Calculated properties

With Boltzmann transport at a constant relaxation time (r2SCAN's bands fitted to HSE06's, with spin-orbit coupling), we obtain for ScSb3Te6 in R-3m, #166 (temperature: 900, bands: hse06) an undoped Seebeck coefficient at 900 K of -113 μV K⁻¹.